DFT results

Rb3GaO3 (space group C2/m) by an optimally tuned hybrid (PBE-based, with a spin-orbit correction) → computed lowest direct band gap minus fundamental band gap from the optimally tuned hybrid 0.00 eV